DFT results

| formula | symmetry | system | observed | method | WF [eV] |
|---|---|---|---|---|---|
| rutile VO2 | No. 136 | (100)-oriented surface, thickness t = 9.2 Å | VO2 (P21/c): work function 4.81 eV | DFT (PBE) | 5.79 |
| monoclinic ordered NiGe0.5Si0.5 | No. 11 | (010)-oriented surface, thickness t = 6.8 Å | - | DFT (PBE) | 4.62 |
| WMo | Cmmm | (100) surface, 7.9 Å film | - | rVV10 | 4.38 |
| orthorhombic TiSi | No. 65 | (100)-oriented surface, thickness t = 9.1 Å | - | DFT (PBEsol) | 3.95 |
| Mn2Fe3 | Fmmm | (001) surface, 9.9 Å film | - | RPBE | 4.47 |
| D019 Ti3In | P63/mmc | (0001) surface, 4.7 Å film | - | DFT (PBE) | 4.25 |
| rhombohedral Sn4As3 | No. 166 | (10-11)-oriented surface, thickness t = 10.7 Å | - | r2SCAN meta-GGA | 4.51 |
| FeB-type MnB | No. 62 | (001)-oriented surface, thickness t = 6.2 Å | - | DFT (PBE) | 4.74 |
| L12 NbRu3 | Pm-3m | (111) surface, 11.2 Å film | - | DFT (PBE) | 4.64 |
| Sc3RuC4 | Immm | (100) surface, 4.9 Å film | - | r2SCAN+D3(BJ)-ATM | 3.65 |
| YCu | - | (110) film, about 7 Å thick, with Sc for the outermost Y | - | rSCAN | 3.59 |
| ordered Hf0.5Zr0.5S2 | - | Ta_Hf center in a sheet, with 25% tantalum | - | r2SCAN meta-GGA | 5.30 |